Relaxed structures from a DFT study of an O vacancy near the interface of GeO2 on Ge(111)

They can include metastable forms and reference structures, such as a clean host or a free molecule. Learned potentials proposed many of the starting structures, and made any amorphous part.

A periodic cell (Ge238H8O127, charge +2), relaxed in HSE06:
373
Lattice="10.0349 10.4286 0 -14.0489 10.4286 0 0.332 0.7601 27.855" pbc="T T T"
Ge 2.187 10.631 0.803
Ge -7.868 14.123 0.759
Ge 4.179 14.104 0.807
Ge 2.11 3.619 0.928
Ge -7.942 7.206 0.896
Ge 4.099 7.219 0.871
Ge -9.851 10.619 0.852
Ge -0.134 0.289 1.013
Ge -0.023 7.138 0.972
Ge -2.132 10.72 1.012
Ge 0.082 14.039 0.989
Ge -2.018 17.569 1.006
Ge -1.956 3.741 1.135
Ge -3.953 14.172 1.148
Ge -3.877 7.261 1.208
Ge -5.919 10.655 1.188
Ge 6.116 10.657 1.208
Ge -5.877 17.692 1.213
Ge -12.022 9.546 1.508
Ge 0.026 9.544 1.481
Ge -5.942 6.016 1.632
Ge 2.092 6.015 1.594
Ge 2.158 12.947 1.645
Ge -9.879 12.955 1.633
Ge 0.086 16.439 1.63
Ge -7.953 16.454 1.611
Ge 0.077 2.579 1.817
Ge -7.948 9.454 1.83
Ge 4.078 9.462 1.81
Ge -5.967 13.003 1.844
Ge -1.941 12.998 1.863
Ge 6.086 12.998 1.875
Ge -1.939 6.024 1.986
Ge -3.941 16.454 1.998
Ge -3.958 9.518 2.06
Ge 8.08 9.519 2.07
Ge -5.937 6.004 4.135
Ge 2.076 6.016 4.094
Ge -11.975 9.523 4.073
Ge 0.069 9.523 4.053
Ge -9.921 12.962 4.129
Ge 2.121 12.96 4.134
Ge -7.952 16.436 4.116
Ge 0.07 16.442 4.121
Ge 0.092 2.559 4.26
Ge -7.943 9.49 4.266
Ge 4.087 9.495 4.251
Ge -5.967 13.005 4.289
Ge -1.926 12.986 4.293
Ge 6.087 13.006 4.309
Ge -1.926 6.017 4.394
Ge -3.935 9.502 4.447
Ge -3.931 16.447 4.405
Ge 8.105 9.506 4.457
Ge 4.082 4.862 4.944
Ge -9.987 8.335 4.975
Ge 2.051 8.334 4.967
Ge -11.935 11.815 4.995
Ge 0.106 11.812 4.989
Ge 2.082 15.288 4.952
Ge -3.972 4.886 5.12
Ge 0.122 4.87 5.066
Ge -5.963 8.291 5.081
Ge 6.069 8.295 5.066
Ge -1.877 8.364 5.102
Ge -7.961 11.814 5.063
Ge 4.089 11.817 5.057
Ge -3.947 11.857 5.103
Ge 8.112 11.862 5.109
Ge -5.988 15.319 5.093
Ge -1.887 15.303 5.096
Ge -3.889 18.794 5.117
Ge 4.072 4.858 7.418
Ge 2.071 15.285 7.419
Ge 0.108 4.862 7.51
Ge -9.976 8.327 7.46
Ge -5.967 8.306 7.527
Ge 2.06 8.333 7.455
Ge 6.068 8.309 7.515
Ge -11.951 11.813 7.481
Ge -7.962 11.819 7.516
Ge -3.947 11.847 7.532
Ge 0.091 11.816 7.464
Ge 4.09 11.826 7.502
Ge 8.103 11.851 7.545
Ge -5.981 15.316 7.537
Ge -1.901 15.293 7.543
Ge -3.969 4.88 7.571
Ge -1.908 8.352 7.563
Ge -3.923 18.78 7.578
Ge 0.078 0.26 8.333
Ge -1.917 3.743 8.33
Ge 2.105 3.702 8.328
Ge -7.981 7.146 8.303
Ge 0.093 7.164 8.339
Ge 4.056 7.15 8.296
Ge -9.962 10.64 8.305
Ge -5.946 10.646 8.293
Ge 6.099 10.645 8.289
Ge -1.929 10.691 8.313
Ge 2.091 10.66 8.276
Ge -7.997 14.149 8.3
Ge 0.11 14.129 8.328
Ge 4.039 14.144 8.325
Ge -3.95 14.172 8.308
Ge -3.948 7.199 8.374
Ge -5.969 17.626 8.372
Ge -1.914 17.612 8.357
Ge -5.935 10.647 10.737
Ge 6.098 10.648 10.737
Ge 2.103 10.671 10.72
Ge -3.967 14.168 10.745
Ge 2.108 3.721 10.813
Ge -1.938 3.758 10.782
Ge -7.969 7.129 10.768
Ge 4.071 7.139 10.762
Ge -3.978 7.191 10.844
Ge 0.085 7.152 10.785
Ge -9.947 10.625 10.769
Ge -1.933 10.702 10.763
Ge 10.089 10.689 10.795
Ge 0.113 14.137 10.801
Ge 4.012 14.141 10.78
Ge -7.994 14.16 10.75
Ge -5.996 17.613 10.849
Ge -1.918 17.586 10.809
Ge 0.096 9.504 11.443
Ge 6.059 12.997 11.444
Ge -7.922 9.449 11.527
Ge -11.991 9.507 11.545
Ge 4.09 9.467 11.499
Ge -5.991 12.984 11.479
Ge -1.942 13.048 11.543
Ge 0.085 2.589 11.605
Ge -1.947 6.066 11.639
Ge -3.924 9.532 11.618
Ge 8.093 9.519 11.642
Ge -9.95 12.936 11.602
Ge -3.954 16.474 11.594
Ge -5.992 5.997 11.697
Ge 2.09 6.034 11.697
Ge 2.068 12.93 11.715
Ge -8.015 16.427 11.709
Ge 0.08 16.446 11.689
Ge 0.092 9.475 13.839
Ge 6.047 13.041 13.843
Ge 4.103 9.471 13.926
Ge -5.981 13.015 13.895
Ge -7.861 9.405 13.96
Ge -12.032 9.457 14.021
Ge -1.935 13.098 13.982
Ge -4.004 16.463 14.035
Ge 0.031 2.671 14.118
Ge -2.004 6.062 14.094
Ge 8.055 9.532 14.124
Ge -3.907 9.552 14.086
Ge -9.861 12.9 14.107
Ge -6.025 5.926 14.201
Ge 2.06 6.065 14.2
Ge 2.04 12.876 14.238
Ge -8.045 16.351 14.228
Ge 0.034 16.495 14.18
Ge -11.989 11.824 14.456
Ge 4.19 11.747 14.747
Ge -3.964 11.948 14.663
Ge 8.004 11.92 14.705
Ge -3.957 4.82 14.843
Ge 6.054 8.307 14.83
Ge -1.856 8.409 14.787
Ge -9.946 8.473 14.787
Ge 2.085 8.476 14.834
Ge -7.81 11.662 14.789
Ge -0.091 11.716 14.753
Ge -5.955 15.256 14.822
Ge -5.842 8.279 14.864
Ge -2.014 15.39 14.939
Ge -4.008 18.759 14.879
Ge 0.005 5.001 14.957
Ge 3.938 4.698 15.077
Ge 1.938 15.181 15.06
H -5.732 15.164 16.323
H -3.815 4.646 16.351
O 4.757 11.254 16.367
O -0.749 11.479 16.401
O -4.205 12.473 16.35
O 7.791 12.462 16.389
O -1.421 8.589 16.525
O -10.085 8.941 16.521
O -7.539 11.087 16.466
O -5.431 8.284 16.614
O 6.168 8.389 16.622
O 2.059 8.971 16.566
O -3.881 18.541 16.678
O -10.329 14.525 16.765
O 1.718 14.816 16.788
O -7.891 7.328 17.111
Ge 0.151 5.361 17.381
Ge -1.289 10.113 17.354
Ge -1.703 15.766 17.384
O 3.817 7.058 17.578
O -7.867 16.142 17.609
Ge -9.437 7.854 17.717
O 8.522 10.116 17.695
O -7.266 13.498 17.662
O -0.387 16.879 17.681
O -5.744 5.659 17.771
Ge -6.284 7.312 17.784
Ge 5.51 7.307 17.795
O 1.017 6.773 17.895
Ge 2.309 7.896 17.921
O -2.899 10.446 17.946
Ge -3.937 11.833 17.93
O 1.089 4.014 18.02
Ge -7.098 11.791 17.987
Ge 4.794 11.77 18.01
Ge 7.929 11.754 17.951
O 4.187 13.392 18.036
Ge 2.768 3.617 18.14
O -1.42 5.564 18.105
O -0.895 14.35 18.057
Ge -4.231 19.489 18.073
O -11.37 12.276 18.209
Ge 0.849 14.326 18.203
O -2.942 16.484 18.428
O 1.184 12.642 18.514
O -5.508 11.404 18.563
Ge -7.177 14.92 18.628
O -0.134 10.036 18.657
O 6.386 11.718 18.72
O -2.788 20.191 18.71
O -0.923 2.282 18.76
O -3.216 13.149 18.82
O -5.507 15.359 18.829
O 3.886 10.595 18.874
Ge 4.729 14.812 18.872
O -3.594 4.38 19.13
O -3.519 7.239 19.22
O -8.229 11.301 19.197
O -9.217 8.515 19.292
O -5.064 18.208 19.252
Ge -2.569 5.777 19.38
O -6.201 7.947 19.397
O 5.987 7.894 19.364
Ge -11.986 11.162 19.426
Ge -4.334 16.458 19.407
Ge 0.387 11.466 19.53
O 1.399 15.311 19.546
O 3.449 4.375 19.56
O 2.384 8.465 19.553
Ge -9.03 10.051 20.087
Ge 2.977 9.97 20.2
O -7.837 14.617 20.2
Ge -4.685 7.987 20.292
Ge 7.418 8.188 20.279
Ge -0.372 2.5 20.396
O -4.315 9.666 20.443
O 7.631 9.883 20.435
O -10.651 10.609 20.359
O -0.982 12.042 20.414
Ge -2.402 13.026 20.363
O 4.025 14.789 20.458
O 0.991 1.442 20.582
O 1.637 10.978 20.634
O 0.163 4.09 20.781
O -1.916 14.596 20.906
Ge -9.445 14.828 20.853
O -2.002 5.829 21.008
Ge 2.375 15.046 20.959
O -4.09 16.349 21.095
O -1.703 2.062 21.431
O -3.649 12.363 21.38
O 3.971 9.748 21.592
O -8.201 9.85 21.587
O 4.696 5.938 21.675
O 0.594 6.664 21.701
O -1.493 17.199 21.739
O -6.709 17.559 21.653
Ge -0.543 5.325 21.818
O -4.858 7.061 21.766
Ge -4.131 10.744 21.79
Ge 7.8 10.899 21.865
O 1.81 13.689 21.884
Ge -2.603 15.844 21.915
O 2.447 16.475 21.94
O -9.809 13.573 21.989
O 0.3 9.454 22.608
O -2.774 10.053 22.639
O 9.132 10.077 22.621
O -1.804 19.961 22.637
Ge 5.964 6.612 22.677
O -5.627 10.82 22.66
O 6.309 10.969 22.727
Ge -6.203 6.661 22.812
Ge 0.897 7.843 22.931
Ge -1.156 18.374 22.972
H -0.827 4.846 23.219
Ge 3.935 9.026 23.178
Ge -8.148 9.124 23.17
O 2.599 7.912 23.27
O -9.503 8.035 23.316
H -2.928 15.412 23.32
O 5.369 8.062 23.415
O 0.047 12.175 23.437
O -11.874 12.284 23.372
O -6.755 8.147 23.525
Ge 1.342 13.336 23.515
Ge -10.558 13.406 23.547
H -5.476 11.053 23.585
H 6.476 11.071 23.674
O -7.616 15.878 23.921
O -5.733 5.458 24.023
Ge 0.064 10.521 23.975
Ge -11.967 10.655 23.969
O 2.836 4.474 24.156
O 0.738 14.799 24.25
O -0.065 7.374 24.312
Ge -2.855 9.78 24.338
Ge -4.86 20.266 24.332
O -8.043 10.354 24.408
O -2.084 17.884 24.366
O -3.322 8.13 24.538
O 4.03 10.211 24.459
O 2.658 12.719 24.494
O -5.142 18.579 24.545
O -9.389 12.843 24.719
O -3.352 20.849 24.919
O -1.301 10.166 24.973
O 7.942 10.837 25.022
O -4.038 10.877 24.991
O 1.338 10.248 25.135
O -10.728 10.341 25.151
Ge -9.231 11.208 25.349
Ge 2.812 11.155 25.286
Ge -7.836 15.954 25.684
O -2.097 3.085 25.759
Ge 2.969 5.096 25.782
Ge -5.891 5.473 25.777
Ge 0.409 6.728 25.841
O -4.086 13.529 25.774
Ge 0.901 15.453 25.849
O -0.153 5.082 25.939
O -2.827 5.77 25.864
O -2.149 15.542 25.913
O -4.821 16.195 25.89
O 0.154 17.023 25.947
Ge -1.571 17.184 25.858
O 2.136 6.611 25.951
Ge -3.575 7.322 26.042
Ge -5.504 17.778 26.033
O 4.559 5.648 26.143
O -7.217 17.507 26.185
O -5.275 7.021 26.298
O 2.505 15.89 26.31
Ge -3.929 11.906 26.391
Ge 8.081 11.9 26.402
Ge -1.728 4.596 26.57
Ge -3.697 15.032 26.583
O -7.237 14.747 26.822
O 4.836 14.71 26.878
O 2.46 3.986 27.02
O -8.871 11.278 27.031
O 3.137 11.381 26.966
O -0.161 7.756 27.104
O 0.318 14.39 27.092
O -2.136 18.2 27.131
O -0.413 1.307 27.203
H -7.633 8.114 27.234
H 4.419 8.136 27.209
O -2.389 11.75 27.196
O -3.122 8.361 27.347
O -5.345 11.429 27.279
O 6.666 11.443 27.296
O -5.098 18.807 27.359

A periodic cell (Ge238H8O127, charge +1, net moment 1 μB), relaxed in HSE06:
373
Lattice="10.0349 10.4286 0 -14.0489 10.4286 0 0.332 0.7601 27.855" pbc="T T T"
Ge -9.851 10.62 0.849
Ge 2.187 10.631 0.803
Ge -7.868 14.125 0.758
Ge 4.179 14.105 0.806
Ge 2.112 3.619 0.926
Ge -7.943 7.207 0.893
Ge 4.099 7.219 0.872
Ge -0.134 0.289 1.013
Ge -0.022 7.137 0.971
Ge -2.131 10.719 1.009
Ge 0.083 14.04 0.987
Ge -2.018 17.57 1.004
Ge -1.956 3.74 1.136
Ge -3.953 14.171 1.15
Ge -3.877 7.261 1.207
Ge -5.919 10.655 1.185
Ge 6.115 10.656 1.208
Ge -5.877 17.693 1.215
Ge -12.021 9.547 1.51
Ge 0.027 9.543 1.484
Ge -5.943 6.017 1.631
Ge 2.092 6.014 1.596
Ge 2.158 12.947 1.645
Ge -9.878 12.954 1.635
Ge 0.086 16.44 1.631
Ge -7.953 16.455 1.614
Ge 0.079 2.578 1.817
Ge -7.949 9.454 1.829
Ge 4.078 9.462 1.813
Ge -5.968 13.003 1.844
Ge -1.94 12.996 1.862
Ge 6.085 12.998 1.876
Ge -1.939 6.024 1.987
Ge -3.941 16.455 1.999
Ge -3.958 9.518 2.059
Ge 8.08 9.52 2.072
Ge -5.939 6.004 4.133
Ge 2.076 6.013 4.095
Ge -11.975 9.524 4.075
Ge 0.07 9.522 4.055
Ge -9.921 12.962 4.132
Ge 2.121 12.959 4.135
Ge -7.953 16.435 4.119
Ge 0.069 16.443 4.122
Ge 0.093 2.558 4.261
Ge -7.945 9.491 4.265
Ge 4.087 9.494 4.253
Ge -5.969 13.004 4.29
Ge -1.926 12.986 4.292
Ge 6.087 13.005 4.31
Ge -1.926 6.015 4.395
Ge -3.936 9.502 4.447
Ge -3.931 16.448 4.405
Ge 8.104 9.506 4.458
Ge 4.082 4.861 4.949
Ge -9.988 8.336 4.979
Ge 2.051 8.332 4.969
Ge -11.935 11.815 5
Ge 0.106 11.811 4.99
Ge 2.081 15.288 4.953
Ge -3.975 4.887 5.117
Ge 0.123 4.869 5.07
Ge -5.964 8.291 5.081
Ge 6.069 8.294 5.069
Ge -1.877 8.363 5.103
Ge -7.962 11.814 5.067
Ge 4.088 11.816 5.059
Ge -3.948 11.856 5.104
Ge 8.112 11.862 5.111
Ge -5.987 15.318 5.095
Ge -1.888 15.301 5.095
Ge -3.889 18.795 5.12
Ge 4.069 4.854 7.423
Ge 2.07 15.286 7.42
Ge 0.11 4.856 7.514
Ge -9.979 8.331 7.463
Ge -5.968 8.307 7.527
Ge 2.061 8.33 7.457
Ge 6.068 8.307 7.518
Ge -11.951 11.813 7.487
Ge -7.967 11.819 7.52
Ge -3.95 11.847 7.533
Ge 0.091 11.815 7.465
Ge 4.091 11.825 7.503
Ge 8.105 11.851 7.547
Ge -5.984 15.315 7.539
Ge -1.903 15.295 7.541
Ge -3.97 4.88 7.565
Ge -1.908 8.349 7.564
Ge -3.922 18.783 7.581
Ge 0.078 0.261 8.345
Ge -1.922 3.746 8.329
Ge 2.106 3.7 8.344
Ge -7.983 7.148 8.304
Ge 4.056 7.147 8.3
Ge 0.094 7.16 8.342
Ge -9.964 10.641 8.32
Ge -5.949 10.646 8.294
Ge 6.1 10.644 8.291
Ge -1.93 10.689 8.313
Ge 2.09 10.658 8.276
Ge -7.997 14.149 8.309
Ge 0.108 14.13 8.326
Ge 4.039 14.144 8.324
Ge -3.951 14.172 8.307
Ge -3.95 7.197 8.373
Ge -5.967 17.626 8.375
Ge -1.915 17.61 8.359
Ge -5.942 10.647 10.739
Ge 6.103 10.646 10.739
Ge 2.103 10.667 10.721
Ge -3.971 14.169 10.744
Ge 2.109 3.705 10.827
Ge -1.929 3.751 10.775
Ge -7.972 7.134 10.769
Ge 0.087 7.146 10.789
Ge 4.069 7.134 10.767
Ge -3.976 7.19 10.844
Ge -9.959 10.631 10.783
Ge -1.933 10.7 10.763
Ge 10.098 10.699 10.804
Ge -8.01 14.148 10.757
Ge 0.112 14.141 10.799
Ge 4.015 14.139 10.779
Ge -1.921 17.603 10.808
Ge -5.996 17.615 10.852
Ge 0.095 9.499 11.441
Ge 6.064 12.997 11.439
Ge -7.931 9.454 11.533
Ge 4.093 9.465 11.497
Ge -5.996 12.986 11.475
Ge -1.943 13.048 11.537
Ge 0.077 2.597 11.63
Ge -1.947 6.059 11.636
Ge -11.995 9.507 11.578
Ge -3.928 9.532 11.613
Ge 8.101 9.522 11.645
Ge -9.949 12.933 11.649
Ge -3.951 16.476 11.59
Ge -5.994 5.997 11.691
Ge 2.091 6.023 11.703
Ge 2.067 12.93 11.709
Ge -8.013 16.421 11.707
Ge 0.073 16.451 11.683
Ge 0.095 9.468 13.838
Ge 6.061 13.03 13.838
Ge 4.106 9.463 13.925
Ge -5.998 13.006 13.891
Ge -7.876 9.415 13.969
Ge -12.032 9.536 14.027
Ge -1.939 13.095 13.977
Ge -4.008 16.471 14.031
Ge 0.1 2.623 14.108
Ge -1.994 6.052 14.092
Ge -3.909 9.549 14.082
Ge 8.071 9.538 14.129
Ge -9.945 12.844 14.133
Ge -6.023 5.928 14.194
Ge 2.061 6.044 14.209
Ge 2.043 12.874 14.231
Ge -8.052 16.346 14.225
Ge 0.036 16.504 14.173
Ge -3.973 11.948 14.65
Ge -0.091 11.712 14.741
Ge 4.194 11.743 14.735
Ge 8.041 11.939 14.689
Ge -3.956 4.815 14.828
Ge 6.07 8.305 14.817
Ge -1.857 8.402 14.778
Ge -9.977 8.484 14.773
Ge 2.088 8.458 14.826
Ge -7.85 11.683 14.787
Ge -5.957 15.253 14.806
Ge 0.001 4.954 14.938
Ge -5.853 8.285 14.855
Ge -12.004 11.8 14.91
Ge -2.013 15.393 14.921
Ge -3.97 18.77 14.86
Ge 1.936 15.182 15.046
Ge 3.945 4.66 15.067
H -3.821 4.645 16.337
O -4.199 12.476 16.341
H -5.734 15.157 16.308
O 4.743 11.255 16.364
O -0.746 11.478 16.394
O 7.788 12.462 16.38
O -1.429 8.588 16.519
O -10.082 8.935 16.518
O -7.532 11.089 16.459
O -5.427 8.28 16.606
O 6.17 8.4 16.613
O 2.057 8.964 16.559
O -3.875 18.539 16.669
O 3.733 4.132 16.785
O 1.725 14.81 16.777
O -7.885 7.311 17.104
Ge -1.291 10.114 17.343
Ge 0.157 5.345 17.358
Ge -1.698 15.765 17.369
O 3.826 7.065 17.584
O -7.849 16.154 17.596
Ge -9.43 7.847 17.704
O 8.53 10.119 17.703
O -7.271 13.5 17.664
O -0.378 16.869 17.69
O -5.731 5.654 17.767
Ge -6.278 7.306 17.773
Ge 5.518 7.315 17.784
O 1.029 6.753 17.881
Ge 2.309 7.889 17.912
O -2.896 10.453 17.947
Ge -3.937 11.838 17.92
Ge 7.934 11.758 17.939
O 1.091 4.004 18.025
Ge -7.099 11.792 17.979
Ge 4.797 11.766 18.006
O -0.892 14.347 18.049
Ge 2.775 3.632 18.145
O -1.408 5.564 18.101
O 4.184 13.385 18.053
Ge -4.213 19.498 18.056
Ge 0.851 14.325 18.191
O -11.32 12.295 18.264
O -2.932 16.479 18.426
O 1.187 12.641 18.505
O -0.137 10.035 18.649
O -5.507 11.412 18.558
Ge -7.175 14.928 18.617
O 6.391 11.718 18.711
O -2.773 20.196 18.705
O -0.928 2.289 18.761
O -3.217 13.153 18.814
O -5.502 15.358 18.829
O 3.9 10.586 18.877
Ge 4.738 14.809 18.871
O -3.586 4.375 19.131
O -3.508 7.233 19.223
O -8.22 11.299 19.2
O -5.054 18.212 19.246
O -9.196 8.509 19.28
Ge -2.557 5.771 19.373
O -6.194 7.936 19.39
O 5.998 7.89 19.359
Ge -11.972 11.161 19.436
Ge -4.33 16.462 19.395
O 2.372 8.464 19.545
Ge 0.388 11.466 19.517
O 1.402 15.303 19.541
O 3.438 4.412 19.569
Ge -9.021 10.042 20.079
Ge 2.973 9.964 20.191
O -7.838 14.64 20.192
Ge -4.681 7.98 20.285
Ge 7.431 8.19 20.267
Ge -0.367 2.494 20.393
O -4.313 9.66 20.436
O 7.63 9.886 20.43
O -10.646 10.581 20.37
O -0.978 12.044 20.406
Ge -2.399 13.026 20.353
O 4.034 14.804 20.459
O 0.986 1.423 20.585
O 1.637 10.978 20.624
O 0.18 4.077 20.792
Ge -9.445 14.848 20.848
O -1.91 14.591 20.908
O -1.99 5.818 21.003
Ge 2.38 15.047 20.951
O -4.087 16.349 21.085
O -1.698 2.063 21.434
O -3.643 12.359 21.373
O 3.962 9.743 21.59
O -8.188 9.838 21.579
O 4.701 5.951 21.684
O 0.605 6.658 21.703
O -1.49 17.198 21.737
O -6.698 17.571 21.652
Ge -0.533 5.318 21.816
O -4.858 7.066 21.767
Ge -4.125 10.74 21.779
Ge 7.799 10.9 21.858
O 1.823 13.688 21.881
Ge -2.603 15.844 21.907
O 2.444 16.474 21.938
O -9.799 13.588 21.984
O 0.309 9.448 22.605
O -2.77 10.049 22.633
O 9.125 10.072 22.619
O -1.817 19.959 22.637
Ge 5.977 6.623 22.674
O -5.618 10.815 22.657
O 6.308 10.974 22.721
Ge -6.204 6.66 22.808
Ge 0.905 7.837 22.932
Ge -1.16 18.375 22.969
H -0.821 4.847 23.22
Ge 3.938 9.025 23.177
Ge -8.148 9.123 23.165
O 2.605 7.908 23.281
O -9.508 8.042 23.316
H -2.93 15.417 23.313
O 5.377 8.07 23.416
O 0.054 12.172 23.429
O -11.866 12.286 23.357
O -6.76 8.14 23.53
Ge 1.348 13.336 23.509
Ge -10.553 13.411 23.537
H -5.463 11.054 23.58
H 6.476 11.074 23.669
O -7.6 15.888 23.919
O -5.733 5.456 24.019
Ge 0.07 10.519 23.969
Ge -11.969 10.661 23.961
O 2.832 4.473 24.154
O 0.738 14.795 24.246
O -0.062 7.373 24.312
Ge -2.852 9.781 24.332
Ge -4.86 20.27 24.33
O -8.045 10.357 24.401
O -2.085 17.882 24.364
O -3.318 8.132 24.537
O 4.032 10.213 24.457
O 2.661 12.72 24.494
O -5.131 18.582 24.549
O -9.387 12.846 24.712
O -3.356 20.868 24.911
O -1.297 10.168 24.965
O 7.939 10.836 25.022
O -4.033 10.881 24.986
O 1.34 10.249 25.134
O -10.731 10.346 25.144
Ge -9.232 11.211 25.342
Ge 2.815 11.155 25.285
Ge -7.831 15.961 25.68
O -2.099 3.086 25.758
Ge 2.972 5.097 25.778
Ge -5.89 5.473 25.772
Ge 0.409 6.726 25.842
O -4.086 13.53 25.774
Ge 0.902 15.452 25.845
O -0.153 5.08 25.941
O -2.825 5.771 25.861
O -2.149 15.541 25.913
O -4.82 16.197 25.893
O 0.154 17.021 25.94
Ge -1.571 17.183 25.855
O 2.136 6.61 25.953
Ge -3.574 7.323 26.04
Ge -5.499 17.782 26.036
O 4.561 5.657 26.127
O -7.213 17.513 26.185
O -5.274 7.022 26.291
O 2.505 15.891 26.304
Ge -3.927 11.906 26.388
Ge 8.079 11.9 26.402
Ge -1.728 4.596 26.572
Ge -3.697 15.033 26.586
O -7.239 14.752 26.819
O 4.836 14.712 26.875
O 2.47 3.986 27.018
O -8.873 11.28 27.025
O 3.139 11.38 26.965
O -0.162 7.757 27.102
O 0.32 14.389 27.089
O -2.134 18.201 27.128
O -0.416 1.307 27.202
H -7.635 8.114 27.231
H 4.421 8.136 27.21
O -2.386 11.748 27.192
O -3.123 8.363 27.345
O -5.343 11.426 27.275
O 6.662 11.445 27.295
O -5.095 18.811 27.361
